Calculated properties

Ti2Te (titanium telluride) (P63/mmc, No. 194) by BEEF-vdW -> average DOS within approximately ±0.2 eV of the Fermi level 0.734 states/eV per atom
hexagonal close-packed Zn, initially HCP by r2SCAN+D3(BJ) -> average DOS within approximately ±0.2 eV of the Fermi level 0.168 states/eV per atom, mean Fermi velocity ⟨vF⟩ 15.32 10⁵ m/s, free-carrier plasma energy averaged over all directions 9.311 eV, ωp (basal plane) 8.530 eV, free-carrier plasma energy in the c direction 10.70 eV, ⟨ρλ⟩ (orientational average) 9.387 10⁻¹⁶ Ω m² [lab value: plasma energy 10.01 eV, plasma energy 10 eV]
hexagonal PdTe, biaxial ε∥ = +1%, (0001) plane by r2SCAN -> average DOS within approximately ±0.2 eV of the Fermi level 0.517 states/eV per atom, mean Fermi velocity ⟨vF⟩ 5.823 10⁵ m/s, E_strain 2.098 meV per atom, average in-plane stress (tensile positive) 1.584 GPa
ordered Ga0.5Al0.5As0.25Sb0.75 (P3m1, No. 156) by rev-vdW-DF2 -> average DOS within approximately ±0.2 eV of the Fermi level 0.036 states/eV per atom